First-principles data

When a two-dimensional structure of Mo1 S2 Te2 W1 (+2.4% in-plane biaxial strain) is calculated with LDA, the electron affinity is 4.2 eV.